compound, symmetry, case, method, result
AgGaTeS, Cc, (221) surface, r²SCAN+rVV10, surface energy 0.49 J/m2
Hf2Ge(312) slab, "I4/mcm, no. 140", -, PBEsol, work function 3.92 eV
Cu2ZnGeTe3S, Cm, -, HSE06 with spin-orbit coupling, calculated band gap 0.37 eV
Sr5PbNb36O96, "C2, no. 5", -, r²SCAN, volume 13.0 Å³/atom
K3GeTe3, "C2/c, no. 15", -, an optimally tuned hybrid with spin-orbit coupling, calculated band gap 2.48 eV
CaMg4Zn2, "I4/mmm, no. 139", -, r²SCAN, volume 21.3 Å³/atom
Mn3Co3Ga2(001) slab, "Pmmm, no. 47", -, r²SCAN, adsorption energy of F by r2SCAN -1.618 eV
Fe2Co3, "I4/mmm, no. 139", -, r²SCAN, volume 11.3 Å³/atom
Ba2Sb2O7, "Imma, no. 74", -, r²SCAN+rVV10, shear modulus 77 GPa; Young's modulus 196 GPa
Ta5Mn3, "P4/mmm, no. 123", -, r²SCAN, volume 15.1 Å³/atom
Ti6Ga2N, P4/mmm, -, r²SCAN, bulk modulus 142 GPa
monocalcium aluminate, "P4122, no. 91", -, r²SCAN, shear modulus 103 GPa; Young's modulus 262 GPa